PET-OMAD-S (machine-learned potential) run on ZrCu2Cd (Fm-3m, #225), same cell size and shape as ZrCu2Ga finished: wavenumber of the lowest-lying optical phonon at the Brillouin zone centre (negative if imaginary) = 158.5 cm-1
hybrid DFT (HSE06) run on AlB3P2As2 (P3m1), +1% biaxial strain in the (0001) plane finished: wavenumber of the lowest-lying optical phonon at the Brillouin zone centre (negative if imaginary) = 73.54 cm-1
DFT (PBEsol) run on silica (Ibam, #72), (010) in-plane biaxial strain of -2.4% finished: wavenumber of the lowest-lying optical phonon at the Brillouin zone centre (negative if imaginary) = -67.30 cm-1, mean electronic dielectric constant ε_∞ = 2.479, zero-frequency electronic refractive index (directional average) = 1.574; vs expt.: unstrained SiO2 (amorphous): electronic permittivity = 2.13; unstrained SiO2 (quartz, P3121): refractive index = 1.553 (at 589.3 nm, 293 K)
DFT (PBEsol) run on RuNiZn2 (P4/mmm, #123), same cell size and shape as FeNiZn2 finished: wavenumber of the lowest-lying optical phonon at the Brillouin zone centre (negative if imaginary) = 130.3 cm-1